DFT results

Compound, Functional, Remark, Result
"junction between Ga0.9375In0.0625As and Mg0.3125Zn0.6875Se, pseudomorphic on GaAs(110)", HSE06 + spin-orbit coupling, -, VBO (Ga0.9375In0.0625As − Mg0.3125Zn0.6875Se) 1.211 eV; calculated E_g(Ga0.9375In0.0625As) 1.203 eV; calculated E_g(Mg0.3125Zn0.6875Se) 2.597 eV
"junction between LaInO3 and BaSnO3, pseudomorphic on LaInO3(001)", a dielectric-dependent hybrid + spin-orbit coupling, -, VBO (LaInO3 − BaSnO3) 0.551 eV; calculated E_g(LaInO3) 4.780 eV; calculated E_g(BaSnO3) 3.041 eV
"junction between β-In0.5Al0.5GaO3 and β-Ga1.75Al0.25O3, pseudomorphic on β-Ga2O3(010)", a dielectric-dependent hybrid + spin-orbit coupling, this method failed a lab check: barrier for holes, VBO (β-In0.5Al0.5GaO3 − β-Ga1.75Al0.25O3) 0.178 eV
"junction between KNb0.5Ta0.5O3 and PbTiO3, pseudomorphic on Sr0.5Pb0.5Sn0.75Ti0.25O3(001)", a dielectric-dependent hybrid + spin-orbit coupling, -, VBO (KNb0.5Ta0.5O3 − PbTiO3) -1.070 eV; calculated E_g(KNb0.5Ta0.5O3) 3.227 eV; calculated E_g(PbTiO3) 2.318 eV
"junction between LaScO3 and SrTi0.5Hf0.5O3, pseudomorphic on PrScO3(001)", a dielectric-dependent hybrid + spin-orbit coupling, -, VBO (LaScO3 − SrTi0.5Hf0.5O3) 0.106 eV; calculated E_g(LaScO3) 6.182 eV; calculated E_g(SrTi0.5Hf0.5O3) 4.620 eV
"junction between BaZrO3 and BiY0.75Lu0.25O3, pseudomorphic on BaZrO3(001)", a dielectric-dependent hybrid + spin-orbit coupling, -, VBO (BaZrO3 − BiY0.75Lu0.25O3) -1.131 eV; calculated E_g(BaZrO3) 5.163 eV; calculated E_g(BiY0.75Lu0.25O3) 3.613 eV
"junction between PbSnO3 and SrHf0.25Zr0.75O3, pseudomorphic on KTaO3(001)", a dielectric-dependent hybrid + spin-orbit coupling, -, VBO (PbSnO3 − SrHf0.25Zr0.75O3) 0.918 eV; calculated E_g(PbSnO3) 3.183 eV; calculated E_g(SrHf0.25Zr0.75O3) 5.964 eV
PbHf0.5Ti0.5O3/Ba0.5Sr0.5HfO3 on Ba0.5Sr0.5HfO3(001), a dielectric-dependent hybrid + spin-orbit coupling, -, VBO (PbHf0.5Ti0.5O3 − Ba0.5Sr0.5HfO3) 1.293 eV; calculated E_g(PbHf0.5Ti0.5O3) 3.093 eV; calculated E_g(Ba0.5Sr0.5HfO3) 6.000 eV